Computed values

| formula | case | method | remark | zinc-67 quadrupolar coupling C_Q [MHz] | η (EFG) |
|---|---|---|---|---|---|
| amorphous Ga-Zn-O with Ga:Zn = 1:5 | Zn atom (bonded to 4 O; 3.99 Å from the defect) at an O vacancy holding one H (charge -1; as H on metal; the missing O was bonded to 1 Ga and 3 Zn; nearest metals Zn at 1.6 Å, Zn at 2.2 Å, Zn at 2.2 Å, Ga at 2.3 Å and Zn at 3.3 Å) | r2SCAN | such values missed their lab check; a learned potential made the glass; it may ionize in a larger cell; metals trap two of the electrons, and in HSE06 such forms are almost never as stable as charge +1 | -22.2 | 0.69 |